Simulation summary

1. Si [Fd-3m], ordered alloy formed by replacing 1 out of every 16 Si atoms with O, neutral Si15O cell of symmetry Imm2: PBEsol mean lattice constant a (of the host's cell) 5.509 Å, mean lattice constant b (of the host's cell) 5.365 Å, mean lattice constant c (of the host's cell) 5.365 Å, mean cell angle α (of the host's cell) 88.53 degrees
2. AlN [P6_3mc], ordered alloy formed by replacing 1 out of every 6 Al atoms with Sc, B4 parent lattice, cell formula Al5ScN6, cell symmetry P31m, total charge 0: PBEsol mean lattice constant a (of the host's cell) 3.189 Å, mean lattice constant c (of the host's cell) 4.995 Å